DFT results

[harmonic transition-state theory on r2SCAN+rVV10//rev-vdW-DF2] TiCl(ads) + H(ads) → Ti(ads) + HCl(ads) on Al-terminated Al3Ti(110) (remark: the same calculation in rev-vdW-DF2 missed its lab check on barriers): 300 °C reverse rate constant per site at unit coverages, log10(k/s⁻¹) = 11.9
[r2SCAN] amorphous InGaZnO4 (cooled at 3 K/ps), O atom (bonded to 1 In, 1 Ga and 2 Zn; 3.49 Å from the defect) at interstitial H (charge -1; as H on metal; nearest metals In at 1.7 Å, Zn at 2.5 Å, Ga at 2.7 Å, Ga at 2.7 Å and Ga at 3.6 Å) (remark: not checked against measurements; a learned potential made the glass; usually not the lowest form at this charge; includes a lasting rearrangement of the glass; without the cell's charged background, about 0.2 eV higher per unit of positive charge; with the core hole its sign may differ): initial-state O 1s core-level shift (CLS) from the mean O binding energy in the defect-free film = 0.71 eV, initial-state chemical shift of the O 1s XPS binding energy from the same atom's defect-free value = -0.08 eV
[LAK on r2SCAN geometries] In-Ga-Zn oxide (amorphous, 2:1:1 metal atomic ratio), O atom (bonded to 2 In and 1 Ga; 3.37 Å from the defect) at an O vacancy holding two H (charge +2; as one H on metal and a hydroxyl; the missing O was bonded to 3 In; nearest metals In at 1.9 Å, In at 2.1 Å, In at 2.3 Å, In at 3.1 Å and Ga at 3.3 Å) (remark: such values missed their lab check; a learned potential made the glass): oxygen-17 quadrupolar coupling C_Q = 4.00 MHz
[HSE06] polar Pca2₁ phase of HfO2 with 18.8 cat.% Er and compensating vacancies on 4.69% of O sites, fully relaxed, single Hf26Er6O61 SQS (remark: not checked against measurements; the polar phase is strongly distorted): lattice constant a = 5.219 angstrom, cell length b = 5.107 angstrom, c = 5.131 angstrom
[r2SCAN+rVV10] coincidence interface of Al-terminated θ-CuAl2(001) with N-terminated WC-type TaN(0001), 3:15 heterointerface supercell, azimuthal angle 15°, misfit strain of 0.1% and -3.7% accommodated in TaN (remark: not checked against measurements; an idealized interface; the partner is strained, as a thick film wouldn't be; a lower structure may exist): Wcl inside CuAl2 (interfacial CuAl2 layer stays attached) = 2.95 J m-2
[r2SCAN] tetragonal (P42/nmc) Hf0.5Zr0.5O2 with Ca on 6.25% of the cation sites and compensating vacancies on 3.12% of the O sites, clamped to the polar phase's (001) plane at +2% biaxial strain, in its own lowest orientation, one quasi-random Hf15Zr15Ca2O62 cell (remark: not checked against measurements; the tetragonal cell is distorted, and is tetragonal only on average): shortest lattice parameter of the pseudocubic cell = 5.059 angstrom, bpc (apc ≤ bpc ≤ cpc) = 5.158 angstrom, longest cell edge in the pseudocubic setting = 5.378 angstrom
[r2SCAN] Ca2Ir2Si (C2/c), structure optimized with r2SCAN, axes chosen so that a > c > b: ⟨vF⟩ = 4.95 ×10⁵ m/s
[RPBE ΔSCF on r2SCAN+rVV10 geometries] bare Mo(110) slab, Cl atom (in Cl3Ta; bonded to Ta, and to 2 Mo of the surface) of reacted TaCl5 (split into Cl3Ta (on Mo) and 2 × Cl (on Mo)), surface concentration Γ = 0.89 nm⁻² (remark: not checked against measurements; other products may be lower): Cl 2p3/2 binding energy shift relative to the average over inequivalent Cl atoms bonded to Ta in gas-phase TaCl5, with the adsorbate-free surface's work function added = -1.90 eV
[ωB97M-V//ωB97X-D3(BJ)] gaseous CuCl(C2Me2), name: (2-butyne)chlorocopper (remark: not checked against measurements): electron affinity (adiabatic) = 0.45 eV, anion VDE = 2.34 eV
[r2SCAN on r2SCAN+rVV10 geometries] dehydrated amorphous SiO2 surface exposing strained silicon atoms and bearing 1.4 free OH groups per square nanometer, F atom (bonded to Si of the surface; 0.6 Å below the adsorbate-free surface's top heavy atom) of reacted F2 (split into 2 × F (on Si)), surface concentration Γ = 0.69 nm⁻² (remark: one small patch, and a learned potential made the glass; the surface is metastable, as it has a lower form; other products may be lower): Bader effective charge of fluorine in the ground state = -0.83 e, net Bader charge of the core-ionized fluorine atom, core-hole charge included = 0.01 e, screening electrons gained by the adsorbate with the core hole (Bader count, which overstates charge transfer) = 0.16
[r2SCAN+rVV10] Hf0.5Zr0.5O2:Gd,Si (P21/c monoclinic), Gd on 12.5% and Si on 6.25% of cation sites, compensating vacancies on 3.12% of O sites, fully relaxed, single Hf13Zr13Gd4Si2O62 SQS: effective coordination number of Si = 4.3, average length of bonds to Si = 1.698 angstrom, effective coordination number of O = 3.0, average length of bonds to O = 2.078 angstrom
[RPBE//rev-vdW-DF2] dissociation of adsorbed CH2C(CH2)NH into CH2C(CH2)N* and H* on Si-terminated NiSi2(111) (remark: not checked against measurements): ΔE_rxn (species adsorbed separately) = 0.44 eV
[PBEsol on HSE06 geometries] monoclinic hafnium(IV) oxide, Na-on-Hf substitution (Na_Hf), charge -2, spin 1/2, about C1 symmetry, nucleus: Hf with 7 O at 1.98 to 2.28 Å, 4.68 Å from the atom with the most spin (remark: this charge is never the stable one): spin density integrated over the atom's Voronoi cell = 0.001 electrons
[rev-vdW-DF2//r2SCAN+rVV10] Si(100)-(2×1), with one H on each dimer atom, reaction PH3 → PH2* + H* (opening one of the surface's Si-Si bonds), 1.18 nm² cell (remark: r2SCAN+rVV10 missed its lab check on barriers): activation energy from the adsorbed state = 1.45 eV, ΔE‡ relative to the separated reactants = 1.24 eV
[r2SCAN] Si substituting for Cu at the coincidence interface of Al-terminated θ-CuAl2(001) with O-terminated α-quartz SiO2(0001), most open Cu site, solute density 1/1.08 nm⁻², coincidence cell 3:5, twist 15°, ε(SiO2) = 3.5%, -0.4% (remark: not checked against measurements; an idealized interface, with no sites tried inside the SiO2; the partner has distorted): E_seg relative to a substitutional site in bulk CuAl2 (negative if bound) = -0.07 eV
[LAK on r2SCAN geometries] In-Ga-Zn oxide (amorphous, 1:3:2 metal atomic ratio), O atom (bonded to 2 Ga and 1 Zn; 3.25 Å from the defect) at an O vacancy (charge 0; the missing O was bonded to 3 Ga; nearest metals Ga at 1.4 Å, Ga at 1.7 Å, Ga at 2.1 Å, Ga at 3.5 Å and Ga at 3.5 Å) (remark: such values missed their lab check; a learned potential made the glass): oxygen-17 quadrupolar coupling C_Q = 5.76 MHz
[transition-state theory on ωB97M-V//r2SCAN+rVV10] β-Si3N4(0001) with 6.0 OH and 6.0 NH per nm², reaction O-H* + butanal → O-(butanal·H)*, 1.50 nm² cell, gas at 10 Pa (remark: r2SCAN+rVV10 missed its lab check on sticking probabilities; an unconfirmed saddle; the slab has a lower form; with estimated vibrations): Arrhenius activation energy for reaction from the adsorbed state (250 °C) = 0.97 eV, log k (base 10, k in s⁻¹) for the surface reaction from the adsorbed state at 250 °C = 1.8, decadic logarithm of the reverse reaction rate constant, k in s⁻¹, at 250 °C = 3.0, log10 of the site-normalized forward reaction rate in s⁻¹ at 250 °C, treating the reaction as irreversible = -4.0
[LAK on r2SCAN geometries] amorphous In-Ga-Zn oxide (In:Ga:Zn = 2:1:2), Ga atom (neighbours O at 1.85, 1.87, 1.94, 1.98 and 1.98 Å; nearest metal Ga at 2.81 Å; 2.54 Å from the defect) at interstitial H (charge +1; as a hydroxyl; nearest metals Ga at 2.3 Å, Ga at 2.5 Å, Zn at 2.7 Å, Ga at 3.3 Å and In at 3.3 Å) (remark: such values missed their lab check; a learned potential made the glass; includes a lasting rearrangement of the glass): quadrupole interaction constant C_Q of the ⁷¹Ga nucleus = -9.6 MHz, asymmetry ηQ of the quadrupole coupling tensor = 0.69
[r2SCAN-D4//ωB97X-D3(BJ)] DEA reaction of an isolated Al(CF3) molecule yielding Al⁻ and neutral CF3 (remark: not checked against measurements): Eth (thermochemical, 0 K) = 2.19 eV
[DD-r2SCAN] w-aluminium nitride, Sb-on-N substitution (Sb_N), most favourable atomic arrangement for each defect charge (remark: not checked against measurements): (+/2+) thermodynamic transition level above the valence band edge = 1.86 eV, dε(+2/+1)/dP, referenced to the VBM = 7 meV/GPa, pressure coefficient of EC − ε(+2/+1) = 37 meV/GPa
[rev-vdW-DF2//r2SCAN+rVV10] α-Al2O3(0001) slab with a fluorinated surface holding 15.3 F per nm², reaction Al* + 3 F* + 3 SiBr4(g) → Al vacancy + AlBr3(g) + 3 SiFBr3(g) at a top Al atom (originally bonded to 3 O and 3 F), periodic surface cell, 1.37 nm² in area (remark: r2SCAN+rVV10 missed its lab check on which materials etch): ΔE_rxn per atom removed (overall reaction) = 3.30 eV
[r2SCAN] substitutional hydrogen on an oxygen site, H_O, in amorphous indium gallium zinc oxide (In:Ga:Zn = 2:3:1), q = +1, H–Ga = 1.62 and 2.16 Å, nearest O at 2.55 Å from H (remark: a learned potential made the glass; this method's wavenumbers just missed their lab check): maximum harmonic vibrational wavenumber of H = 1681 cm-1, Bader charge of H = -0.48 e
[ωB97X-D3(BJ)] gaseous Hf(OSiH2OSiH2OSiH2OCH3)(CH3O)2Cp (remark: a species has a lower, rearranged form): permanent dipole moment = 3.24 D
[PBEsol on r2SCAN+rVV10 geometries] polar o-phase (Pca21) Hf0.5Zr0.5O2 (100) film with 2 layers of metal ions and vacuum on both sides, c as the polar axis, Hf layers alternating with Zr layers, each surface carrying 2 adsorbed H2O per 26 Å² (remark: not checked against measurements): energy with respect to the bulk monoclinic (P21/c) phase and isolated H2O at 0 K = -94.3 meV per cation, total energy of the corresponding bulk phase relative to the bulk m-phase (P21/c) = 55.2 meV per cation